Calculated properties

HSE06 run on CsHf4N5 [No. 194] finished: calculated energy band gap = 0.00 eV
r2SCAN+U run on WO3 [No. 175] finished: magnetic moment = 0.00 μB per atom
r2SCAN+rVV10 run on KLiAgAsSe2S2 [No. 5] finished: magnetic moment = 0.00 μB per atom
r2SCAN run on Sr3W2O9 [No. 15] finished: K_0 = 107 GPa
r2SCAN run on clathrate-I Ge, (2 2 1) surface plane finished: specific surface energy = 0.94 J m⁻²; vs experiment: Ge (Fd-3m): surface energy = 1.06 J/m² ({111} implied)
r2SCAN run on Ta9Nb2Tl [No. 129], without spin polarization finished: enthalpy of formation = 0.05 eV per atom
r2SCAN run on Li3LuCl6 [No. 5] finished: crystallographic density D_x = 3.12 g/cc, formation energy with respect to competing phases = 4 meV atom⁻¹, atomisation energy per atom = 3.95 eV per atom
HSE06 run on Sr3Lu2Si3O12 [Ia-3d] finished: calculated energy band gap = 5.21 eV
HSE06 run on Ge5O8 [No. 14] finished: calculated energy band gap = 3.41 eV
r2SCAN run on TaW3N6 [No. 31] finished: magnetic moment = 0.00 μB per atom
r2SCAN run on KBa4Hf5N10 [No. 85] (remark: the magnetic order is undecided) finished: magnetic moment = 0.03 μB per atom
r2SCAN+rVV10 run on LiBaGa2AlN4 [No. 87] finished: K_0 = 129 GPa
r2SCAN run on CaY3CuAu3Si4 [No. 12], neutral Cu vacancy (V_Cu) finished: net magnetic moment of the vacancy supercell relative to the pristine supercell = 0.00 Bohr magnetons
r2SCAN run on PbO2 [No. 205] finished: crystallographic density D_x = 8.09 g/cc, formation energy with respect to competing phases = 363 meV atom⁻¹, atomisation energy per atom = 3.43 eV per atom; vs experiment: PbO2 (P42/mnm): density = 9.643 g/cm³ (293 K), cohesive energy = 232 kcal/mol
r2SCAN+rVV10 run on CaO3 [No. 113] finished: calculated energy band gap = 3.10 eV
r2SCAN run on Ca2MgTe3 [No. 194] finished: electronic dielectric permittivity ε_el (r2SCAN meta-GGA) = 6.37
r2SCAN run on MgGa3GeP5 [I-42d] finished: magnetic moment = 0.00 μB per atom
r2SCAN run on La2Ni2Cu [No. 63], (0 1 0) surface plane, without spin polarization finished: specific surface energy = 0.59 J m⁻²
r2SCAN+rVV10 run on Hg4(HF)(OH)4F4 [P21] finished: magnetic moment = 0.00 μB per atom
r2SCAN run on SrLaAlGeO6 [No. 146], (11-20) surface plane finished: specific surface energy = 1.54 J m⁻²
r2SCAN run on Cu3PSe4 [No. 31] finished: K_0 = 72 GPa
r2SCAN+rVV10 run on NaBa2Cr4P4 [I4mm] finished: cell volume per atom = 20.7 Å³/atom
r2SCAN+rVV10 run on Bi2Ge3Se6 [R3m] finished: enthalpy of formation = -0.25 eV per atom
r2SCAN run on Li10Mg(PO4)4 [No. 6], (0 0 1) surface plane finished: specific surface energy = 0.51 J m⁻²